compound  symmetry  case  functional  remark  result
ordered Mg0.2Cd0.8S0.6Te0.2Se0.2  Pm  -  PBEsol  -  hole mass (harmonic mean over directions) 0.298 m_e; energy of mixing from MgCd4S3Se2 and MgCd4S3Te2 in the R3m structure 0.690 meV/atom
Ga4AlAs5  I-4  (100) surface, 9.0 Å film  r2SCAN  -  electron affinity 4.04 eV
Pd2 Se3  R-3c  neutral palladium-on-selenium antisite defect, 30-atom host supercell, Se-rich regime  LDA  doubtful: it includes the strain energy of another functional's geometry  formation energy 2.24 eV
Al2 Ca2 O5  Ima2  tantalum substitutional on aluminum (4-fold site), 1 out of 8  PBEsol  -  substitution energy 3.68 eV
Mo1 Zr5  P4/mmm  tantalum substitutional on zirconium (next to 4 Mo and 9 Zr), 1 out of 20  r2SCAN  -  density of states within about 0.4 eV of the Fermi level 1.381 states/eV per atom
Al2 As1 B1 P2  P3m1  neutral arsenic vacancy defect, 54-atom host supercell  PBEsol  doubtful: the moment doesn't fit the electron count, so bands are partly filled on this k-mesh  net spin moment of the cell 0.776 μB; largest spin moment on one atom 0.083 μB
Hf5 Si4  P41212  tantalum substitutional on hafnium (6-fold site), 1 out of 20  optPBE-vdW  doubtful: it includes the strain energy of another functional's geometry  substitution energy 0.13 eV
Nb3 Si4 Ti3  Amm2  neutral titanium vacancy defect (6-fold site), 30-atom host supercell  HSE12s  -  density of states within about 0.4 eV of the Fermi level 0.384 states/eV per atom
ordered TiSnS0.5Se3.5  P1  neutral selenium vacancy defect (site 2 of 5), 36-atom host supercell  rVV10  -  mean outward shift of the defect site's first shell of neighbours 0.363 Å; largest shift of a host atom 0.444 Å
Ca1 O4 S1  I41/a  neutral sulfur vacancy defect, 24-atom host supercell  mTASK  -  net spin moment of the cell 2 μB; largest spin moment on one atom 0.540 μB
Al5 P1 Ru6  Immm  -  optPBE-vdW  -  density of states within about 0.4 eV of the Fermi level 0.577 states/eV per atom
Ta5W4Al  P4/mmm  -  PBEsol  -  density of states within about 0.2 eV of the Fermi level 0.526 states/eV per atom; shear modulus (Hill average) 87.83 GPa; Young's modulus (Hill average) 234.6 GPa; elastic constant C11 359.4 GPa; elastic constant C12 196.2 GPa; elastic constant C13 165.5 GPa
Mn2Co4ZnIn  P4/mmm  -  HSE06  -  density of states within about 0.4 eV of the Fermi level 0.377 states/eV per atom; spin polarisation near the Fermi level -40.50 %; largest spin moment on one atom 3.825 μB
Ni7 Pd1  P4/mmm  -  PBEsol  -  density of states within about 0.4 eV of the Fermi level 1.507 states/eV per atom; spin polarisation near the Fermi level -63.73 %; shear modulus (Hill average) 99.73 GPa; Young's modulus (Hill average) 260.6 GPa; elastic constant C11 376.2 GPa; elastic constant C12 117.6 GPa
Ba1 Ca1 Cd1 Sb2  Cmc21  neutral barium vacancy defect, 30-atom supercell, referenced to the pure elements  r2SCAN  -  formation energy 4.35 eV
ordered In0.2Ga0.2Al0.6As0.6Sb0.4  C222  -  PET-OMat-S+D3(BJ) (machine-learned potential)  -  longitudinal speed of sound in a polycrystal 4.668 km/s; transverse speed of sound in a polycrystal 2.583 km/s; elastic Debye temperature 287.8 K